Simulation summary

According to r²SCAN, rhombohedral Al5Mg12Ba2 [R-3m, rhombohedral] has a mean Bader effective charge Q_B of Ba of 1.01 e, a mean Bader effective charge Q_B of Mg of 1.02 e and a mean Bader effective charge Q_B of Al of -2.86 e. At the r²SCAN level, trigonal RuKAsO6 [P312, trigonal] shows a mean Bader effective charge Q_B of K of 0.91 e, a mean Bader effective charge Q_B of Ru of 2.19 e, a mean Bader effective charge Q_B of As of 2.77 e and a mean Bader effective charge Q_B of O of -0.98 e.